- amorphous Ga2O3, Ga atom (bonded to 5 O; 3.53 Å from the defect) at an O vacancy with one H 3.0 Å away (charge -1; as H on metal; the missing O was bonded to 3 Ga; the metals nearest to the vacant site are Ga at 1.0 Å, Ga at 1.8 Å, Ga at 2.5 Å, Ga at 3.0 Å and Ga at 3.2 Å): LAK on r2SCAN geometries (remark: such values missed their lab check; a learned potential made the glass; metals trap two of the electrons; includes a lasting rearrangement of the glass) quadrupole coupling C_Q of ⁷¹Ga 20.1 MHz
- amorphous Ga-Zn oxide (Ga:Zn = 1:1), Ga atom (bonded to 4 O; 3.14 Å from the defect) at an O vacancy with one H 2.5 Å away (charge -1; as H on metal; the missing O was bonded to 1 Ga and 2 Zn; the metals nearest to the vacant site are Ga at 1.6 Å, Zn at 1.7 Å, Zn at 2.2 Å, Ga at 2.9 Å and Ga at 3.3 Å): LAK on r2SCAN geometries (remark: such values missed their lab check; a learned potential made the glass; metals trap two of the electrons) quadrupole coupling C_Q of ⁷¹Ga 19.5 MHz
- a-InGaO (In:Ga = 1:5), Ga atom (bonded to 4 O; 3.91 Å from the defect) at interstitial H (charge -1; as H on metal; nearest metals Ga at 1.5 Å, Ga at 2.6 Å, Ga at 2.7 Å, In at 2.8 Å and Ga at 3.1 Å): LAK on r2SCAN geometries (remark: such values missed their lab check; a learned potential made the glass; usually not the lowest form at this charge; includes a lasting rearrangement of the glass) quadrupole coupling C_Q of ⁷¹Ga 31.5 MHz
- amorphous Ga-Zn oxide (Ga:Zn = 5:1), Ga atom (bonded to 5 O; 3.94 Å from the defect) at an O vacancy with one H 3.9 Å away (charge -1; as H on metal; the missing O was bonded to 2 Ga and 2 Zn; the metals nearest to the vacant site are Ga at 1.4 Å, Ga at 1.7 Å, Ga at 2.1 Å, Ga at 3.0 Å and Ga at 3.6 Å): LAK on r2SCAN geometries (remark: such values missed their lab check; a learned potential made the glass; metals trap two of the electrons; the sign means little, as η is near 1) quadrupole coupling C_Q of ⁷¹Ga 13.8 MHz